Relaxed structures from a DFT study of these cases:
- Fe on Ga's site with added H near the interface of amorphous HfO2 on amorphous InGaZnO4
- Fe on Ga's site near the interface of amorphous HfO2 on amorphous InGaZnO4

They can include metastable forms and reference structures, such as a clean host or a free molecule. Learned potentials proposed many of the starting structures, and made any amorphous part.

A periodic cell (FeGa19Hf40In20O160Zn20, charge +2, net moment 1 μB), relaxed in r2SCAN:
260
Lattice="11 0 0 0 11 0 0 0 26.3517" pbc="T T T"
O 7.856 1 0.126
O 6.07 8.396 0.136
In 1.724 9.309 0.225
O 4.394 5.711 0.433
O 5.19 0.093 0.476
Ga 0.89 4.345 0.72
O 3.44 8.264 0.662
In 9.536 2.19 0.884
O 10.387 5.605 0.898
Zn 5.194 2.048 0.976
O 0.204 7.967 1.125
Zn 6.939 7.431 1.599
O 7.6 9.815 1.58
O 7.177 5.395 1.703
In 4.828 9.556 1.805
In 9.714 9.564 1.846
In 1.879 1.05 1.896
O 0.764 10.291 1.863
Zn 7.227 0.623 2.03
O 0.747 2.845 1.991
O 1.842 5.363 2.011
O 3.654 2.163 2.203
Ga 9.002 5.516 2.229
In 3.64 6.592 2.192
O 6.631 2.418 2.326
O 8.747 7.474 2.279
Ga 0.655 6.781 2.48
O 9.215 0.862 2.649
O 9.226 3.669 2.648
O 5.347 7.751 2.797
Zn 2.953 3.78 2.923
O 3.229 10.454 2.853
Zn 6.209 4.202 2.964
O 1.997 7.832 3.131
O 5.891 10.913 3.383
O 4.512 4.881 3.491
O 10.436 5.955 3.636
Ga 1.646 9.621 3.58
Zn 4.233 0.952 3.71
In 0.103 3.859 3.792
Zn 8.188 2.45 3.872
O 10.28 9.295 3.917
O 1.218 0.612 4.099
O 7.638 5.999 4.535
In 9.092 7.614 4.524
In 10.183 0.365 4.592
O 1.986 3.99 4.61
In 5.76 7.184 4.773
Ga 6.827 10.391 4.866
O 6.769 3.29 4.997
O 3.654 6.815 4.99
O 7.257 8.659 4.997
O 8.157 0.689 5.243
O 10.184 2.643 5.193
O 3.741 1.721 5.398
O 2.047 9.431 5.449
In 3.631 4.804 5.589
Ga 7.256 4.821 5.9
In 2.005 0.623 6.093
Zn 5.427 2.175 6.051
Ga 2.976 8.011 6.159
O 5.625 5.592 6.344
O 5.96 0.077 6.371
O 9.9 7.524 6.478
O 10.93 10.741 6.502
O 4.733 8.472 6.757
Zn 0.368 8.802 6.778
Ga 10.636 3.064 6.94
Ga 7.735 1.003 7.086
O 0.069 4.773 7.446
O 8.329 4.908 7.4
O 1.802 7.443 7.44
Ga 4.833 10.147 7.498
O 0.994 1.922 7.609
O 3.263 4.468 7.618
Ga 9.762 6.108 7.596
O 6.46 2.279 7.685
Zn 5.527 6.952 7.749
O 3.1 10.723 7.726
O 9.186 2.182 7.765
Zn 1.734 5.614 8.125
O 8.404 10.625 8.108
In 10.376 0.399 8.44
O 7.161 7.288 8.715
In 7.805 3.476 8.93
O 0.561 9.551 8.856
O 5.638 10.444 9.136
Zn 2.026 2.247 9.166
Ga 4.191 4.516 9.29
O 4.498 6.421 9.29
O 10.23 6.69 9.346
In 7.533 9.202 9.281
Ga 2.345 9.969 9.271
Zn 5.512 1.449 9.397
O 3.946 2.637 9.585
O 6.088 4.462 10.007
O 3.655 8.862 9.97
O 2.384 5.389 10.131
Ga 10.858 8.35 10.091
O 2.207 0.429 10.336
O 7.159 1.945 10.277
O 10.107 0.955 10.4
O 8.943 3.991 10.643
In 6.315 6.569 10.565
Ga 3.14 7.12 10.566
O 9.223 9.06 10.624
Ga 9.601 5.707 10.802
O 1.378 2.74 10.946
O 6.316 8.836 11.048
Fe 4.854 9.942 10.966
O 1.392 7.935 11.061
O 5.113 0.622 11.396
In 8.334 0.653 11.363
Zn 0.652 0.61 11.557
In 3.394 1.851 11.596
O 8.165 6.502 11.617
Zn 6.822 3.377 11.704
Ga 1.696 4.402 11.655
O 10.982 5.203 11.903
O 4.545 6.764 11.915
O 3.513 3.927 12.129
In 9.864 3.239 12.485
O 0.219 9.932 12.534
In 8.651 8.479 12.629
O 4.203 9.502 12.579
O 7.95 2.173 12.88
Ga 4.475 5.223 12.905
Ga 1.06 8.335 12.957
O 8.032 10.508 13.017
O 6.21 4.555 13.139
O 10.809 1.557 13.181
O 2.686 1.006 13.336
Zn 5.486 8.27 13.313
O 2.018 6.69 13.43
O 10.407 7.479 13.373
O 1.185 3.913 13.577
Zn 7.747 5.835 13.741
O 7.183 7.669 13.806
O 9.377 4.627 13.993
Zn 10.321 10.742 13.977
Hf 0.231 5.718 14.14
Zn 3.303 10.298 14.139
Hf 1.456 2.12 14.473
Hf 7.436 0.976 14.619
O 4.265 5.514 14.728
O 1.876 8.882 14.68
O 5.67 2.264 15.048
Hf 3.001 7.136 15.244
O 4.683 8.288 15.153
Hf 5.684 4.236 15.402
O 8.993 10.898 15.378
O 0.691 0.323 15.508
O 8.443 2.372 15.716
O 7.341 5.238 15.692
O 6.106 10.843 15.703
O 2.897 2.627 15.837
O 1.646 5.664 15.815
O 0.111 2.8 15.915
O 10.199 6.03 15.912
O 3.384 10.724 16.042
Hf 9.19 4.281 16.201
Hf 4.54 1.269 16.51
Hf 10.016 1.174 16.58
Hf 5.816 9.031 16.692
Hf 1.313 9.742 16.71
O 7.515 8.098 16.894
O 2.407 7.875 17.096
O 10.812 8.273 17.12
O 5.384 4.252 17.325
Hf 0.604 6.421 17.44
Hf 1.775 3.358 17.475
O 10.888 4.343 17.639
O 5.063 7.382 17.794
O 10.492 10.616 17.823
O 5.855 1.457 18.03
O 8.306 4.625 17.962
Hf 6.745 6.107 18.12
Hf 9.039 8.772 18.121
O 9.339 2.002 18.3
O 3.473 2.274 18.256
O 2.264 10.269 18.334
O 2.119 5.15 18.54
O 5.129 9.889 18.484
O 1.03 1.983 18.648
O 7.987 10.43 18.571
Hf 3.559 8.493 18.976
Hf 5.219 3.206 19.143
O 8.112 7.192 19.165
Hf 9.835 3.805 19.304
O 10.592 6.115 19.312
Hf 9.657 0.444 19.642
Hf 6.31 0.235 19.732
Hf 2.558 0.845 19.669
O 5.834 5.296 19.671
O 1.669 7.767 19.652
O 9.98 8.893 19.975
O 6.841 2.494 20.16
O 4.557 1.261 20.363
Hf 1.394 5.762 20.364
O 8.636 4.799 20.542
O 0.5 0.166 20.607
O 4.276 7.587 20.619
O 2.993 9.911 20.595
O 0.442 4.027 20.716
O 9.671 2.228 20.774
O 4.163 3.823 20.777
O 8.104 0.171 20.935
Hf 9.263 6.722 20.887
Hf 0.81 9.113 21.008
O 2.269 1.985 21.382
O 5.976 9.912 21.43
Hf 4.684 5.713 21.564
Hf 7.555 3.527 21.716
O 0.173 7.029 21.739
O 7.888 7.827 21.848
Hf 0.379 2.237 21.865
O 2.559 5.935 21.977
Hf 4.181 9.212 22.229
Hf 4.12 2.327 22.303
O 6.521 5.188 22.268
Hf 7.891 9.774 22.391
O 2.075 8.688 22.597
O 10.033 9.559 22.586
O 4.021 0.211 22.831
O 6.165 2.409 22.879
O 8.973 5.656 22.868
O 5.087 7.371 23.074
O 4.154 4.277 23.198
O 8.694 2.906 23.278
Hf 1.531 6.957 23.434
O 0.593 0.811 23.459
O 0.399 3.396 23.515
Hf 7.255 6.7 23.539
O 8.489 0.12 24.057
O 7.249 8.742 24.123
O 3.252 2.114 24.287
Hf 9.69 4.42 24.35
Hf 10.392 10.421 24.375
O 3.968 9.252 24.507
O 6.104 0.298 24.57
Hf 7.282 1.991 24.563
O 0.099 6.025 24.606
O 2.96 6.333 24.698
Hf 4.103 0.231 24.85
O 5.9 5.825 24.879
O 0.587 8.64 24.889
Hf 1.195 2.072 24.997
Hf 4.001 4.346 25.159
O 8.485 6.302 25.277
Hf 4.584 7.405 25.296
O 5.575 3.058 25.714
O 8.258 3.543 25.662
Hf 7.249 10.006 25.764
O 10.773 0.826 25.936
O 10.761 3.366 25.922
Hf 10.143 7.262 25.87
O 2.276 3.68 26.021
O 9.276 9.251 25.95
O 2.372 0.378 26.113
Zn 6.867 4.809 26.233

A periodic cell (FeGa19Hf40In20O160Zn20, charge +3, net moment 2 μB), relaxed in r2SCAN:
260
Lattice="11 0 0 0 11 0 0 0 26.3517" pbc="T T T"
O 7.828 0.982 0.114
O 6.04 8.376 0.127
In 1.725 9.324 0.22
O 5.182 0.084 0.457
O 4.355 5.715 0.46
Ga 0.924 4.381 0.709
O 3.415 8.234 0.719
In 9.486 2.205 0.86
O 10.413 5.639 0.932
Zn 5.22 2.042 0.973
O 0.188 8.016 1.103
Zn 6.971 7.481 1.601
O 7.582 9.797 1.584
O 7.172 5.411 1.717
In 4.824 9.573 1.808
In 9.716 9.616 1.838
O 0.768 10.332 1.842
In 1.895 1.074 1.907
O 1.928 5.473 1.911
Zn 7.234 0.617 2.037
O 0.88 2.945 2.036
O 3.69 2.16 2.196
O 6.684 2.436 2.291
Ga 9 5.525 2.266
O 8.77 7.487 2.28
Ga 0.631 6.787 2.417
In 3.61 6.699 2.47
O 9.23 0.85 2.62
O 9.248 3.665 2.635
O 5.396 7.793 2.819
Zn 2.924 3.784 2.871
O 3.218 10.454 2.855
Zn 6.201 4.191 2.967
O 1.902 7.859 3.187
O 5.891 10.935 3.384
O 4.5 4.873 3.455
O 10.452 5.961 3.627
Ga 1.592 9.663 3.59
Zn 4.223 0.954 3.719
In 0.108 3.878 3.818
Zn 8.195 2.471 3.88
O 10.327 9.333 3.905
O 1.216 0.653 4.098
O 7.694 6.027 4.538
In 9.157 7.641 4.529
In 10.185 0.395 4.608
O 2.002 4.09 4.573
In 5.852 7.253 4.809
O 3.715 6.869 4.881
Ga 6.839 10.428 4.866
O 6.75 3.321 4.974
O 7.336 8.714 4.992
O 8.156 0.734 5.237
O 10.165 2.662 5.191
O 3.739 1.757 5.388
O 2.092 9.484 5.44
In 3.667 4.836 5.553
Ga 7.275 4.836 5.887
In 2.027 0.638 6.103
Zn 5.419 2.187 6.069
Ga 3.007 8.036 6.09
O 5.647 5.638 6.307
O 5.97 0.078 6.382
O 9.915 7.539 6.489
O 10.952 10.743 6.497
O 4.765 8.469 6.728
Zn 0.4 8.804 6.793
Ga 10.612 3.074 6.947
Ga 7.733 0.999 7.102
O 1.834 7.431 7.346
O 0.071 4.782 7.423
O 8.341 4.888 7.387
Ga 4.865 10.129 7.526
O 0.985 1.939 7.588
O 3.304 4.534 7.576
Ga 9.757 6.111 7.593
O 6.453 2.279 7.692
O 3.148 10.754 7.737
O 9.18 2.175 7.772
Zn 5.541 6.953 7.757
Zn 1.739 5.625 8.08
O 8.427 10.605 8.082
In 10.389 0.391 8.437
O 7.205 7.247 8.685
O 0.584 9.53 8.835
In 7.801 3.476 8.94
Zn 1.969 2.299 9.163
O 5.713 10.407 9.154
Ga 4.18 4.545 9.282
O 4.527 6.448 9.304
O 10.255 6.679 9.336
In 7.61 9.152 9.258
Ga 2.354 10.013 9.27
Zn 5.474 1.483 9.398
O 3.896 2.683 9.551
O 6.088 4.461 10.008
O 3.628 8.909 9.976
O 2.393 5.426 10.098
Ga 10.896 8.332 10.085
O 2.103 0.483 10.295
O 7.139 1.949 10.285
O 10.085 0.94 10.394
Ga 3.155 7.159 10.547
O 8.991 3.973 10.617
In 6.346 6.557 10.565
O 9.269 9.036 10.616
Ga 9.621 5.696 10.789
O 1.323 2.803 10.938
Fe 4.994 9.928 11.006
O 1.399 7.918 11.09
O 6.446 8.749 11.058
O 4.987 0.685 11.268
In 8.321 0.659 11.366
Zn 0.605 0.549 11.563
In 3.302 1.878 11.572
Ga 1.695 4.457 11.635
O 8.187 6.462 11.626
Zn 6.803 3.358 11.718
O 10.992 5.233 11.915
O 4.549 6.789 11.931
O 3.489 3.953 12.115
In 9.901 3.224 12.459
In 8.637 8.463 12.604
O 4.386 9.562 12.617
O 0.194 9.897 12.551
O 7.956 2.171 12.884
Ga 4.468 5.229 12.898
Ga 1.037 8.302 12.973
O 8.001 10.498 13.007
O 6.197 4.547 13.141
O 10.804 1.525 13.178
O 2.675 0.976 13.33
O 2.012 6.662 13.448
O 10.392 7.461 13.408
Zn 5.513 8.175 13.356
O 1.166 3.888 13.576
Zn 7.781 5.802 13.73
O 7.224 7.633 13.837
O 9.387 4.587 13.996
Zn 10.31 10.714 13.991
Zn 3.314 10.29 14.145
Hf 0.22 5.694 14.15
Hf 1.446 2.101 14.466
Hf 7.434 0.96 14.617
O 4.266 5.505 14.728
O 1.899 8.872 14.668
O 5.669 2.25 15.049
O 4.68 8.269 15.16
Hf 2.994 7.107 15.252
Hf 5.686 4.224 15.393
O 8.983 10.876 15.383
O 0.683 0.298 15.514
O 8.441 2.349 15.724
O 7.346 5.212 15.692
O 6.102 10.828 15.711
O 2.893 2.605 15.832
O 1.643 5.635 15.831
O 0.112 2.777 15.924
O 10.191 6.003 15.926
O 3.385 10.702 16.053
Hf 9.181 4.256 16.208
Hf 4.536 1.255 16.505
Hf 10.011 1.153 16.583
Hf 5.808 9.021 16.699
Hf 1.308 9.718 16.708
O 7.496 8.064 16.916
O 2.396 7.856 17.099
O 10.805 8.253 17.125
O 5.389 4.263 17.326
Hf 0.593 6.397 17.445
Hf 1.766 3.34 17.466
O 10.878 4.319 17.654
O 5.046 7.373 17.809
O 10.478 10.593 17.834
O 5.852 1.448 18.03
O 8.298 4.615 17.979
Hf 6.744 6.102 18.118
Hf 9.033 8.753 18.124
O 3.472 2.262 18.25
O 9.334 1.989 18.304
O 2.253 10.24 18.339
O 2.108 5.13 18.55
O 5.117 9.879 18.493
O 1.03 1.952 18.636
O 7.974 10.409 18.572
Hf 3.549 8.476 18.977
Hf 5.219 3.201 19.122
O 8.104 7.181 19.182
Hf 9.816 3.796 19.314
O 10.584 6.096 19.327
Hf 9.645 0.432 19.639
Hf 2.544 0.83 19.649
Hf 6.301 0.219 19.723
O 5.844 5.294 19.693
O 1.667 7.747 19.666
O 9.969 8.859 19.988
O 6.832 2.495 20.16
O 4.548 1.246 20.361
Hf 1.382 5.737 20.368
O 0.487 0.15 20.611
O 8.635 4.797 20.578
O 4.279 7.588 20.642
O 2.981 9.898 20.601
O 4.148 3.818 20.746
O 0.433 4.004 20.73
O 9.665 2.208 20.774
O 8.088 0.157 20.932
Hf 9.252 6.727 20.896
Hf 0.806 9.097 21.007
O 2.256 1.967 21.368
O 5.96 9.904 21.441
Hf 4.674 5.701 21.539
Hf 7.521 3.533 21.717
O 0.161 7.012 21.754
Hf 0.368 2.211 21.86
O 7.859 7.806 21.881
O 2.554 5.934 21.982
Hf 4.162 9.209 22.224
Hf 4.111 2.297 22.257
O 6.487 5.188 22.327
Hf 7.875 9.774 22.395
O 2.063 8.673 22.603
O 10.013 9.552 22.591
O 3.992 0.202 22.831
O 6.144 2.394 22.873
O 8.945 5.671 22.914
O 4.133 4.262 23.141
O 5.075 7.361 23.133
O 8.673 2.906 23.261
Hf 1.509 6.946 23.435
O 0.6 0.805 23.47
O 0.38 3.383 23.52
Hf 7.229 6.714 23.561
O 8.477 0.125 24.043
O 7.242 8.741 24.132
O 3.272 2.143 24.279
Hf 9.704 4.395 24.329
Hf 10.381 10.419 24.371
O 6.09 0.272 24.545
Hf 7.273 1.963 24.544
O 3.906 9.264 24.539
O 0.065 6.03 24.615
O 2.931 6.302 24.729
Hf 4.093 0.25 24.847
O 0.573 8.642 24.889
Hf 1.183 2.071 25.014
O 5.784 5.773 25.006
Hf 4.011 4.264 25.07
O 8.418 6.308 25.332
Hf 4.507 7.44 25.304
O 5.585 3.031 25.692
O 8.283 3.507 25.656
Hf 7.226 9.999 25.769
O 10.741 0.848 25.93
Hf 10.114 7.275 25.879
O 9.258 9.263 25.945
O 10.776 3.385 25.954
O 2.29 3.684 26.002
O 2.358 0.406 26.102
Zn 6.982 4.819 26.236

A periodic cell (FeGa19Hf40In20O160Zn20, charge +3, net moment 4 μB), relaxed in r2SCAN:
260
Lattice="11 0 0 0 11 0 0 0 26.3517" pbc="T T T"
O 7.856 1.005 0.126
O 6.083 8.409 0.146
In 1.721 9.306 0.238
O 5.165 0.102 0.471
O 4.401 5.762 0.452
Ga 0.932 4.321 0.688
O 3.458 8.293 0.667
In 9.541 2.198 0.891
O 10.403 5.593 0.901
Zn 5.209 2.067 0.989
O 0.218 7.962 1.12
Zn 6.97 7.481 1.64
O 7.606 9.821 1.592
O 7.2 5.428 1.728
In 4.835 9.579 1.832
In 1.891 1.048 1.918
In 9.728 9.572 1.864
O 0.772 10.292 1.867
O 0.76 2.844 1.968
O 1.874 5.359 1.962
Zn 7.255 0.636 2.051
O 3.667 2.167 2.205
In 3.656 6.614 2.24
O 6.65 2.431 2.313
Ga 9.025 5.519 2.254
O 8.783 7.492 2.285
Ga 0.673 6.759 2.458
O 9.237 0.844 2.641
O 9.235 3.66 2.647
O 5.37 7.777 2.809
Zn 2.977 3.789 2.915
O 3.23 10.46 2.869
Zn 6.234 4.206 2.972
O 1.999 7.826 3.124
O 5.899 10.93 3.385
O 4.531 4.894 3.479
O 10.458 5.946 3.63
Ga 1.637 9.616 3.592
Zn 4.237 0.963 3.724
In 0.121 3.847 3.783
Zn 8.222 2.466 3.918
O 10.33 9.295 3.928
O 1.222 0.635 4.103
O 7.668 6.008 4.537
In 9.126 7.621 4.537
In 10.194 0.365 4.609
O 2.001 4.019 4.586
In 5.792 7.206 4.788
Ga 6.833 10.403 4.873
O 6.769 3.301 4.994
O 3.682 6.842 4.964
O 7.29 8.677 4.982
O 8.163 0.701 5.244
O 10.165 2.654 5.18
O 3.748 1.747 5.398
O 2.08 9.453 5.446
In 3.643 4.83 5.577
Ga 7.269 4.828 5.898
In 2.026 0.632 6.099
Zn 5.428 2.186 6.069
Ga 3 8.026 6.151
O 5.64 5.607 6.333
O 5.973 0.072 6.388
O 9.902 7.534 6.491
O 10.953 10.74 6.505
O 4.756 8.474 6.765
Zn 0.384 8.803 6.794
Ga 10.614 3.073 6.933
Ga 7.732 0.993 7.101
O 0.066 4.78 7.426
O 8.338 4.891 7.397
O 1.812 7.449 7.41
Ga 4.862 10.136 7.537
O 0.983 1.94 7.587
O 3.273 4.521 7.599
Ga 9.755 6.109 7.598
O 6.453 2.271 7.7
O 3.14 10.756 7.738
O 9.179 2.176 7.764
Zn 5.551 6.951 7.753
Zn 1.723 5.629 8.105
O 8.427 10.609 8.097
In 10.389 0.402 8.44
O 7.207 7.251 8.694
O 0.573 9.548 8.847
In 7.803 3.474 8.939
Zn 1.974 2.309 9.157
O 5.707 10.418 9.167
Ga 4.177 4.549 9.286
O 4.523 6.451 9.303
O 10.253 6.683 9.34
In 7.605 9.156 9.265
Ga 2.347 10.017 9.271
Zn 5.475 1.488 9.402
O 3.898 2.686 9.561
O 6.085 4.465 10.014
O 3.626 8.918 9.981
O 2.391 5.432 10.114
Ga 10.893 8.338 10.085
O 2.109 0.49 10.298
O 7.139 1.956 10.289
O 10.082 0.956 10.398
Ga 3.152 7.167 10.544
O 8.983 3.981 10.62
In 6.34 6.563 10.564
O 9.266 9.04 10.622
Ga 9.614 5.704 10.791
O 1.323 2.807 10.937
Fe 4.986 9.938 11.009
O 1.395 7.926 11.091
O 6.444 8.757 11.067
O 4.996 0.693 11.286
In 8.319 0.666 11.366
Zn 0.605 0.564 11.559
In 3.304 1.882 11.572
Ga 1.689 4.459 11.64
O 8.18 6.467 11.632
Zn 6.798 3.369 11.716
O 10.984 5.239 11.918
O 4.545 6.798 11.932
O 3.483 3.953 12.129
In 9.89 3.235 12.459
In 8.626 8.47 12.602
O 4.372 9.566 12.617
O 0.199 9.914 12.554
O 7.947 2.181 12.887
Ga 4.462 5.236 12.895
Ga 1.031 8.315 12.971
O 8.014 10.51 13.014
O 6.195 4.559 13.143
O 10.793 1.537 13.179
O 2.669 0.985 13.33
Zn 5.505 8.181 13.349
O 10.386 7.474 13.408
O 2.005 6.675 13.45
O 1.157 3.9 13.579
Zn 7.776 5.816 13.728
O 7.216 7.646 13.842
O 9.378 4.599 13.999
Zn 10.289 10.724 13.982
Hf 0.213 5.707 14.149
Zn 3.308 10.298 14.141
Hf 1.434 2.108 14.459
Hf 7.43 0.977 14.616
O 4.261 5.519 14.725
O 1.891 8.883 14.672
O 5.662 2.265 15.038
Hf 2.989 7.117 15.248
O 4.673 8.284 15.158
Hf 5.684 4.239 15.383
O 8.975 10.889 15.389
O 0.674 0.309 15.513
O 8.434 2.363 15.728
O 7.338 5.235 15.7
O 6.093 10.847 15.709
O 2.884 2.616 15.824
O 1.638 5.646 15.833
O 0.108 2.786 15.925
O 10.186 6.017 15.927
O 3.383 10.718 16.049
Hf 9.175 4.27 16.206
Hf 4.522 1.279 16.49
Hf 10.005 1.164 16.585
Hf 5.8 9.041 16.69
Hf 1.297 9.728 16.697
O 7.485 8.083 16.901
O 2.392 7.868 17.097
O 10.799 8.264 17.12
O 5.374 4.272 17.314
Hf 0.589 6.407 17.447
Hf 1.757 3.351 17.458
O 10.869 4.328 17.651
O 5.038 7.401 17.807
O 10.469 10.603 17.835
O 5.854 1.477 18.013
O 8.288 4.619 17.976
Hf 6.736 6.112 18.101
Hf 9.023 8.766 18.108
O 3.468 2.281 18.238
O 9.33 1.993 18.312
O 2.249 10.244 18.329
O 2.102 5.136 18.547
O 5.113 9.904 18.502
O 1.033 1.959 18.633
O 7.963 10.425 18.557
Hf 3.53 8.495 18.955
Hf 5.201 3.23 19.119
O 8.104 7.185 19.158
Hf 9.809 3.803 19.311
O 10.579 6.098 19.328
Hf 9.624 0.43 19.64
Hf 2.546 0.84 19.643
Hf 6.281 0.274 19.683
O 5.813 5.309 19.667
O 1.665 7.745 19.654
O 9.965 8.872 19.973
O 6.822 2.502 20.138
O 4.543 1.282 20.335
Hf 1.377 5.735 20.37
O 0.465 0.156 20.605
O 8.631 4.804 20.568
O 4.273 7.599 20.631
O 2.957 9.896 20.597
O 0.438 3.991 20.711
O 9.629 2.213 20.792
O 4.132 3.842 20.766
O 8.046 0.133 20.925
Hf 9.246 6.74 20.887
Hf 0.8 9.098 20.989
O 2.268 1.941 21.373
O 5.872 9.983 21.53
Hf 4.681 5.706 21.555
Hf 7.544 3.508 21.708
O 0.165 7.022 21.74
Hf 0.367 2.199 21.845
O 7.832 7.844 21.832
O 2.558 5.936 21.981
Hf 4.128 9.092 22.211
Hf 4.124 2.361 22.267
O 6.506 5.171 22.273
Hf 7.908 9.784 22.433
O 2.049 8.685 22.605
O 9.998 9.532 22.591
O 4.179 0.193 22.761
O 6.151 2.393 22.86
O 8.969 5.691 22.889
O 5.073 7.351 23.071
O 4.135 4.245 23.231
O 8.658 2.911 23.293
O 0.57 0.773 23.442
Hf 1.515 6.943 23.445
O 0.374 3.356 23.498
Hf 7.248 6.7 23.53
O 8.498 0.1 24.072
O 3.17 1.893 24.129
O 7.251 8.724 24.138
Hf 9.696 4.395 24.341
Hf 10.393 10.393 24.385
O 3.95 9.265 24.486
O 6.122 0.271 24.566
Hf 7.239 2.009 24.586
O 0.097 6.002 24.612
O 2.968 6.363 24.706
Hf 4.138 0.204 24.912
O 5.889 5.826 24.89
O 0.589 8.616 24.891
Hf 1.186 2.022 24.977
Hf 4.054 4.42 25.201
O 8.466 6.297 25.305
Hf 4.588 7.438 25.331
O 5.514 2.982 25.653
O 8.251 3.548 25.676
Hf 7.28 10.004 25.778
O 10.773 0.805 25.925
O 10.777 3.357 25.911
Hf 10.148 7.245 25.886
O 2.329 3.631 25.957
O 9.285 9.236 25.963
O 2.385 0.374 26.134
Zn 7.006 4.95 26.225
